Computed values

formula  space group  theory  result
rhombohedral CaLa<sub>2</sub>Pt<sub>9</sub>  R-3m, No. 166  DFT (r2SCAN)  La 5d orbital occupancy per atom 2.2; mean energy of the filled lanthanum 5d states measured from the Fermi level -3.51 eV; La 4f orbital occupancy per atom 0.2; mean energy of the filled lanthanum 4f states measured from the Fermi level -2.60 eV; Pt 5d orbital occupancy per atom 9.0; mean energy of the filled platinum 5d states measured from the Fermi level -3.40 eV
monoclinic K<sub>3</sub>La(PO<sub>4</sub>)<sub>2</sub>  P2<sub>1</sub>/m, No. 11  DFT (r2SCAN)  P 3p orbital occupancy per atom 1.1; occupied P 3p band centre relative to the VBM -4.68 eV; O 2p orbital occupancy per atom 5.0; occupied O 2p band centre relative to the VBM -2.36 eV
monoclinic Hf<sub>2</sub>Mo<sub>4</sub>Ga<sub>3</sub>C<sub>3</sub>  C2/c, No. 15  DFT (r2SCAN)  Ga 4p orbital occupancy per atom 2.2; mean energy of the filled gallium 4p states measured from the Fermi level -3.48 eV; C 2p orbital occupancy per atom 3.1; mean energy of the filled carbon 2p states measured from the Fermi level -5.10 eV
tetragonal LaAu<sub>4</sub>GaAl<sub>8</sub>  I4/mmm, No. 139  DFT (r2SCAN)  La 5d orbital occupancy per atom 2.2; mean energy of the filled lanthanum 5d states measured from the Fermi level -2.51 eV; La 4f orbital occupancy per atom 0.2; mean energy of the filled lanthanum 4f states measured from the Fermi level -1.72 eV; Au 5d orbital occupancy per atom 9.5; mean energy of the filled gold 5d states measured from the Fermi level -6.15 eV
Ca2CuIrO6  C2/m  r2SCAN+U  Cu 3d orbital occupancy per atom 9.2; occupied Cu 3d band centre relative to the VBM -3.70 eV; Ir 5d orbital occupancy per atom 6.0; occupied Ir 5d band centre relative to the VBM -5.01 eV; O 2p orbital occupancy per atom 5.1; occupied O 2p band centre relative to the VBM -2.91 eV
monoclinic LiLaIn<sub>2</sub>Br<sub>6</sub>  P2<sub>1</sub>/c, No. 14  r2SCAN+rVV10  La 5d orbital occupancy per atom 1.6; La 4f orbital occupancy per atom 0.2; occupied La 4f band centre relative to the VBM -1.83 eV; In 5s orbital occupancy per atom 1.9; occupied In 5s band centre relative to the VBM -2.12 eV; In 5p orbital occupancy per atom 0.8
Ti2FeNiIr2In2  P-4m2  DFT (r2SCAN)  Ti 3d orbital occupancy per atom 2.8; mean energy of the filled titanium 3d states measured from the Fermi level -2.30 eV; Fe 3d orbital occupancy per atom 6.8; mean energy of the filled iron 3d states measured from the Fermi level -2.09 eV; Ni 3d orbital occupancy per atom 8.9; mean energy of the filled nickel 3d states measured from the Fermi level -1.86 eV
cubic Pu<sub>3</sub>SnH  Pm-3m, No. 221  DFT (r2SCAN)  Sn 5p orbital occupancy per atom 2.5; mean energy of the filled tin 5p states measured from the Fermi level -2.16 eV; H 1s orbital occupancy per atom 0.9; mean energy of the filled hydrogen 1s states measured from the Fermi level -5.62 eV
orthorhombic Mg<sub>5</sub>RuZn<sub>6</sub>  Cmmm, No. 65  DFT (r2SCAN)  Ru 4d orbital occupancy per atom 8.1; mean energy of the filled ruthenium 4d states measured from the Fermi level -1.87 eV; Zn 3d orbital occupancy per atom 10; mean energy of the filled zinc 3d states measured from the Fermi level -7.66 eV
Pb3SnTe4  Pm-3m  r2SCAN+rVV10  Te 5s orbital occupancy per atom 1.8; occupied Te 5s band centre relative to the VBM -11.51 eV; Te 5p orbital occupancy per atom 4.4; occupied Te 5p band centre relative to the VBM -2.87 eV
AgGa9Al2  C2/m  DFT (r2SCAN)  Ag 4d orbital occupancy per atom 9.7; mean energy of the filled silver 4d states measured from the Fermi level -5.51 eV; Ga 4s orbital occupancy per atom 1.2; mean energy of the filled gallium 4s states measured from the Fermi level -5.78 eV; Ga 4p orbital occupancy per atom 1.9; mean energy of the filled gallium 4p states measured from the Fermi level -4.16 eV
triclinic C<sub>9</sub>H<sub>10</sub>Cl<sub>2</sub>CuN<sub>2</sub>  P-1, No. 2  r2SCAN+rVV10  N 2p orbital occupancy per atom 3.6; occupied N 2p band centre relative to the VBM -5.00 eV; H 1s orbital occupancy per atom 0.7; occupied H 1s band centre relative to the VBM -5.86 eV; Cu 3d orbital occupancy per atom 9.3; occupied Cu 3d band centre relative to the VBM -2.05 eV